DFT results

At the r2SCAN level, Zn substituting for Cd (site 4 of 4) in Cd2HgTe3 in Pm (1 in 8) shows an energy of substitution of 0.08 eV.